Computed values

Ti2HfBi (P4/mmm) by LDA -> average DOS within approximately ±0.2 eV of the Fermi level 1.139 states/eV per atom, mean magnitude of the group velocity on the Fermi surface 2.276 10⁵ m/s
Ti3C2N (P-3m1), constrained to the Zr3C2N lattice by HSE06 -> average DOS within approximately ±0.2 eV of the Fermi level 0.219 states/eV per atom